Computed values

B4AsP3 [P-43m] was studied in HSE06, where its calculated energy band gap equals 1.9 eV.
Zn2SSe [Cm] was studied in HSE06, where its calculated energy band gap equals 2.7 eV.
Hf2Se3Te [P3m1] was studied in HSE06+D3(BJ), where its calculated energy band gap equals 0.0 eV.
LaHgHfSb3 [P2_1/m] was studied in r2SCAN+D3(BJ), where its calculated energy band gap equals 0.0 eV.
Zr2AuGa [Cmmm] was studied in MS-PBEl, where its calculated energy band gap equals 0.0 eV.
LiLuSiCO6 [R3] was studied in LDA, where its calculated energy band gap equals 3.8 eV.
Sr3Al2As3P [C2] (+2.4% uniaxial strain along [100]) was studied in HSE06, where its calculated energy band gap equals 1.8 eV.
zincblende zinc sulfide (+2.25% shear strain between [110] and [001]) was studied in HISS, where its calculated energy band gap equals 3.9 eV. Measurements on unstrained ZnS (sphalerite, F-43m) find a band gap of 3.6 eV.